- AlTiN₂ [I4₁/amd, No. 141], antimony atom occupying an aluminum lattice site (SbAl), ordered alloy: PBEsol on r²SCAN geometries (remark: not checked against measurements) heat of solution of antimony (references: bulk Sb and bulk Al) 7.04 eV
- NbN [P-6m2, No. 187], manganese atom occupying a nitrogen lattice site (MnN), chemical potentials bounded by the elemental phases or spontaneous vacancy formation, competing compounds not considered: optB86b-vdW on r²SCAN geometries (remark: not checked against measurements) solution energy of Mn under Nb-rich conditions, relative to bulk Mn 4.56 eV, solution energy of Mn under N-rich conditions, relative to bulk Mn 7.23 eV